Calculated properties

| Crystal | Space group | Case | Method | Magnetic moment [μB/atom] |
|---|---|---|---|---|
| MnFe2Co2 | Fmm2 | +3.38% shear strain between [010] and [001] | PBEsol | 1.94 |
| AgO6OsTa | P312, No. 149 | (0001) plane strained biaxially by -2% | OFR2 | 0.22 |
| NdBr3 | Cmcm | - | TASK | 0.75 |
| MnPdPtSi | F-43m, No. 216 | at p = 4 GPa | LDA | 0.96 |
| CoFeSc2 | P4/mmm, No. 123 | - | LDA | 0.11 |
| Co4Cu3 | I4/mmm, No. 139 | - | vdW-DF-cx | 0.85 |
| Co3Ir | Immm, No. 71 | - | TM | 1.63 |
| MnTe | F-43m | -1.5% biaxial strain in the (111) plane | MS-PBEl | 2.50 |
| AsCrSe | Pca21, No. 29 | AFM ↑↓↑↓ | PBEsol | 0.00 |
| FeO6Sc3 | Cmc21, No. 36 | ferromagnetically ordered | WC | 0.50 |
| CuO6Si2Zn | R3, No. 146 | - | rMS-RPBEl | 0.10 |
| CuNi2 | Immm, No. 71 | - | r2SCAN | 0.41 |
| AlGd2Rh3 | R-3m, No. 166 | at p = 2.5 GPa | r2SCAN | 2.38 |
| Ni9PdSn2 | P4/mmm, No. 123 | - | r2SCAN | 0.27 |
| FeO6TlZn3 | R3m, No. 160 | - | LDA | 0.25 |
| AsNpTe | P4/nmm, No. 129 | uniaxial strain ∥ [001]: +3%, transverse dimensions constant | BEEF-vdW | 1.22 |